We ran RPBE-D3//r2SCAN+rVV10 on Ru(EtCp)2 adsorbed on amorphous HfO2 with 6.7 OH per nm² (coverage 0.84 per nm², intact) (remark: not checked against measurements; one small patch, and a learned potential made the glass) and found that its adsorption energy, defined as E(adsorbate/surface) − E(surface) − E(free adsorbate) is -1.44 eV. When atomic F adsorbed on Ru(0001), with a quarter layer of O in hcp hollows (2×2) (0.99/nm² coverage) is calculated with rev-vdW-DF2 (remark: not checked against measurements), the adsorption energy, defined as E(adsorbate/surface) − E(surface) − E(free adsorbate) is -4.21 eV and the energy of adsorption from half an isolated F2 molecule is -3.03 eV. When CH3Cl adsorbed on Si-terminated MnP-type RhSi(011) (axes b < a < c) is calculated with r2SCAN+rVV10//rev-vdW-DF2 (remark: the same calculation in rev-vdW-DF2 missed its lab check), the energy of adsorption (negative = exothermic) is -0.50 eV and the E_f [CH4(g)/HCl(g)/H2(g) reference] is 0.44 eV. We ran r2SCAN+rVV10 on adsorbed NH3 on clean MgO(100) (adsorbed as the whole molecule, 0.71 per square nanometre) and found that its adsorption energy, defined as E(adsorbate/surface) − E(surface) − E(free adsorbate) is -0.67 eV. When CH3Cl adsorbed on Al/Rh-terminated RhAl(110) is calculated with optB88-vdW//rev-vdW-DF2 (remark: the same calculation in rev-vdW-DF2 missed its lab check), the energy of adsorption (negative = exothermic) is -0.49 eV and the E_f [CH4(g)/HCl(g)/H2(g) reference] is 0.34 eV. When CpH* on TiN(100) (N/Ti termination) is calculated with r2SCAN+rVV10//rev-vdW-DF2 (remark: the same calculation in rev-vdW-DF2 missed its lab check), the energy of adsorption (negative = exothermic) is -0.83 eV and the formation energy with CH4(g) and H2(g) as reference states is 5.93 eV. When CO adsorbed on H-terminated Si(111), with one H on each top Si atom (adsorbed as the whole molecule, 0.87 per square nanometre) is calculated with ωB97M-V//r2SCAN+rVV10 (remark: not checked against measurements), the adsorption energy, defined as E(adsorbate/surface) − E(surface) − E(free adsorbate) is -0.08 eV. We ran RPBE//rev-vdW-DF2 on N2 on Mo(110) with 7.1 preadsorbed NH per nm² (slab area 1.12 × 10⁻¹⁴ cm² per cell) (remark: the same calculation in rev-vdW-DF2 missed its lab check on clean surfaces; the layer has a lower arrangement that the search missed; the search may have missed a lower arrangement of the layer) and found that its energy of adsorption (negative = exothermic) is -0.17 eV and its ΔΔE_ads vs. clean surface (positive = weaker binding) is 0.60 eV. We ran RPA@PBEsol//r2SCAN+rVV10 on SiCl4 adsorbed on fluorinated rutile SnO2(110), with 4.7 terminal F and 4.7 bridging F per nm² (coverage 0.78 per nm², intact) (remark: not checked against measurements; depends on the slab's thickness; at best metastable, as a reacted form is lower in r2SCAN+rVV10) and found that its adsorption energy, defined as E(adsorbate/surface) − E(surface) − E(free adsorbate) is -0.29 eV. When SiHCl3 adsorbed on Si-terminated TiSi(210) (axes b < c < a) is calculated with RPBE//rev-vdW-DF2 (remark: the same calculation in rev-vdW-DF2 missed its lab check; some starts fell apart, so it may be short-lived), the energy of adsorption (negative = exothermic) is -0.21 eV and the E_f [HCl(g)/SiH4(g)/H2(g) reference] is -2.35 eV. When H2O adsorbed on monolayer MoS2 (freestanding) (adsorbed as the whole molecule, 0.72 per square nanometre) is calculated with RPBE-D3//r2SCAN+rVV10 (remark: not checked against measurements), the adsorption energy, defined as E(adsorbate/surface) − E(surface) − E(free adsorbate) is -0.14 eV. When CH3CHNCH3 adsorbed on Ru/Si-terminated CsCl-type RuSi(110) is calculated with rev-vdW-DF2 (remark: this method missed its lab check), the energy of adsorption (negative = exothermic) is -1.10 eV and the E_f [CH4(g)/NH3(g)/H2(g) reference] is 2.36 eV. When GaMe3 adsorbed on 4H-SiC(0001), with one H on each top Si atom (adsorbed as the whole molecule, 1.02 per square nanometre) is calculated with ωB97M-V//r2SCAN+rVV10 (remark: not checked against measurements), the adsorption energy, defined as E(adsorbate/surface) − E(surface) − E(free adsorbate) is -0.43 eV. When SiH2I2 on am-SiO2 with a surface OH concentration of 4.1×10¹⁴ cm⁻² (adsorbed as the whole molecule, 0.69 per square nanometre) is calculated with r2SCAN+rVV10 (remark: this method missed its lab check; one small patch, and a learned potential made the glass; the surface is metastable, as it has a lower form), the adsorption energy, defined as E(adsorbate/surface) − E(surface) − E(free adsorbate) is -0.70 eV. We ran vdW-DF2 on adsorbed TiF4 on clean NiAl(110) (adsorbed as the whole molecule, 1.08 per square nanometre) (remark: the same calculation in r2SCAN+rVV10 missed its lab check) and found that its adsorption energy, defined as E(adsorbate/surface) − E(surface) − E(free adsorbate) is -1.00 eV. We ran r2SCAN+rVV10 on Ta(NtBu)(NEt2)3 adsorbed on bare Co(0001) (coverage 0.68 per nm², intact) (remark: this method missed its lab check; partly dissociated, with a bond stretched by over 18%) and found that its adsorption energy, defined as E(adsorbate/surface) − E(surface) − E(free adsorbate) is -2.07 eV. When ZnMe2 adsorbed on bare Ge(100), with buckled dimers (p(2×2)) (coverage 0.78 per nm², intact) is calculated with r2SCAN+rVV10 (remark: this method missed its lab check; at best metastable, as a reacted form is lower in r2SCAN+rVV10), the adsorption energy, defined as E(adsorbate/surface) − E(surface) − E(free adsorbate) is -0.68 eV. When HfCl4 adsorbate on a fluorinated α-Al2O3(0001) slab, 15.3 bridging F atoms/nm² (adsorbed as the whole molecule, 0.73 per square nanometre) is calculated with RPA@PBEsol//r2SCAN+rVV10 (remark: not checked against measurements), the adsorption energy, defined as E(adsorbate/surface) − E(surface) − E(free adsorbate) is -0.24 eV. We ran rev-vdW-DF2 on NH3 on the bare rhenium (0001) surface (adsorbed as the whole molecule, 0.95 per square nanometre) (remark: the same calculation in r2SCAN+rVV10 missed its lab check) and found that its adsorption energy, defined as E(adsorbate/surface) − E(surface) − E(free adsorbate) is -1.11 eV. We ran HSE06-D3//r2SCAN+rVV10 on H2O2 adsorbed on hydroxylated wurtzite ZnO(10-10), with 3.0 terminal OH, 3.0 bridging OH and 3.0 H2O per nm² (coverage 0.75 per nm², intact) (remark: not checked against measurements) and found that its adsorption energy, defined as E(adsorbate/surface) − E(surface) − E(free adsorbate) is -0.85 eV. We ran RPA@PBEsol//r2SCAN+rVV10 on SiH4 on GaN(0001) with the top Ga atoms 75% OH- and 25% H2O-covered (adsorbed as the whole molecule, 0.95 per square nanometre) (remark: not checked against measurements; the slab has an unscreened polarization field; the surface is metastable, as it has a lower form; at best metastable, as a reacted form is lower in r2SCAN+rVV10) and found that its adsorption energy, defined as E(adsorbate/surface) − E(surface) − E(free adsorbate) is -0.14 eV. We ran rev-vdW-DF2 on Sn(NMe2)4 adsorbed on bare Rh(111) (adsorbed as the whole molecule, 1.01 per square nanometre) (remark: the same calculation in r2SCAN+rVV10 missed its lab check; partly dissociated, with a bond stretched by over 18%; at best metastable, as a reacted form is lower in r2SCAN+rVV10) and found that its adsorption energy, defined as E(adsorbate/surface) − E(surface) − E(free adsorbate) is -3.86 eV. When iPrOH adsorbed on hydroxylated anatase TiO2(001), with 4.7 terminal OH per nm² (adsorbed as the whole molecule, 0.78 per square nanometre) is calculated with RPBE-D3//r2SCAN+rVV10 (remark: not checked against measurements; the real surface's reconstruction is left out), the adsorption energy, defined as E(adsorbate/surface) − E(surface) − E(free adsorbate) is -0.71 eV. We ran optB88-vdW//rev-vdW-DF2 on CH3CH2CHCH2 on the (211) surface of iridium (remark: the same calculation in rev-vdW-DF2 missed its lab check) and found that its energy of adsorption (negative = exothermic) is -2.09 eV and its formation energy with CH4(g) and H2(g) as reference states is 1.35 eV.